compound & space group & functional & mean atoms-in-molecules (AIM) charge on Cs [e] & mean atoms-in-molecules (AIM) charge on K [e] & mean atoms-in-molecules (AIM) charge on Na [e] & mean atoms-in-molecules (AIM) charge on Sn [e] \\
\hline
Cs2KNaSn4 & Cmcm & r²SCAN & 0.69 & 0.80 & 0.79 & -0.74 \\